hybrid DFT (HSE06) run on ZnCdSn2P3As in P1, -1% biaxial strain in the (001) plane finished: calculated E_gap = 1.16 eV
hybrid DFT (HSE06) run on Ga2AlBN4 in P-42m, #111 finished: calculated E_gap = 4.33 eV
MS0 run on Zn2HgSnS4 in Pmm2, #25 finished: calculated E_gap = 0.00 eV
hybrid DFT (HSE06) run on Pb3ZnSTe2Se in Pm, #6, -2.4% strain applied along the [001] axis finished: calculated E_gap = 1.21 eV